Simulation summary

[DFT (r2SCAN)] O_N near the SiO2/Si3N4 interface, 0.5 Å into the amorphous Si3N4 from interface 2, at a site bonded to 3 Si (remark: one site in one model; the same calculation in HSE06 missed its lab check): transition level above valence band of amorphous Si3N4 (+1/0) = 1.52 eV, transition level above valence band of amorphous Si3N4 (0/-1) = 2.11 eV